Calculated properties

NiMn2O4 (space group Imma) was studied in r²SCAN+U, where its formation energy equals -1.73 eV per atom.

Within r²SCAN+D4, 1T-NbTe2 (space group P-3m1, trigonal) is found to have a formation energy of -0.52 eV per atom.

PdCo2MnN (space group P42/mmc, tetragonal) was studied in r2SCAN, where its formation energy equals -0.20 eV per atom.

SnPdRhFe (space group I-4m2, tetragonal) was studied in r2SCAN, where its formation energy equals -0.30 eV per atom.